Formula	Space group	Theory	Conduction-band effective mass [m_e]
MnS (manganese sulfide)	No. 136	r²SCAN	1.75